Compound & Space group & Theory & Volume-normalized absorption cross section of a small nanosphere in water (400–700 nm) [μm²/μm³] & Volume-normalized absorption cross section of a small nanosphere in water (700–1350 nm) [μm²/μm³] \\
\hline
Sc3Ir5Si2 & P4/mbm & r2SCAN meta-GGA & 15 & 2.1 \\
tetragonal intermetallic Sr2RhIr3Ga4 & P-4m2 & r2SCAN meta-GGA & 17 & 5.0 \\
Y5Pd2Sn & I4/mcm & r2SCAN meta-GGA & 23 & 6.6 \\
orthorhombic barium palladium antimonide Ba2Pd5Sb4 & Fmmm & r²SCAN+rVV10 & 21 & 7.9 \\
Ca2Mg2Zn & Cmc21 & r2SCAN meta-GGA & 26 & 3.6 \\
monoclinic intermetallic VRu2Ir6 & C2/m & r2SCAN meta-GGA & 6.8 & 2.1 \\
LaY2Ni3In3 & Amm2 & r2SCAN meta-GGA & 15 & 5.6 \\
Mg2TaPd8 & C2/m & r2SCAN meta-GGA & 12 & 4.2 \\